At the r2SCAN+rVV10 with HSE06 band edges level, P21/m MoTe2(001) on P3121 BeF2(10-11) (remark: this method failed a lab check: a barrier's change between two metals on one substrate) shows an n-type Schottky barrier height of 3.48 eV and a p-type Schottky barrier height of 7.58 eV.
At the r2SCAN+rVV10 with HSE06 band edges level, ML WSSe (S side down) contacted by Ru(11-20) (remark: this method failed a lab check: a barrier's change between two contacts, against spectra) shows an n-type Schottky barrier height of 0.808 eV and a p-type Schottky barrier height of 1.122 eV.
At the r2SCAN+rVV10 with HSE06 band edges level, ML ZrNCl contacted by Sb(0001) (remark: this method failed a lab check: a barrier's change between two contacts, against spectra) shows an n-type Schottky barrier height of 0.227 eV and a p-type Schottky barrier height of 2.655 eV.
At the r2SCAN+rVV10 with HSE06 band edges level, the cubic TiIr3(100)/cubic SnF3(100) interface (remark: this method failed a lab check: a barrier's change between two metals on one substrate) shows an n-type Schottky barrier height of 1.59 eV and a p-type Schottky barrier height of 2.38 eV.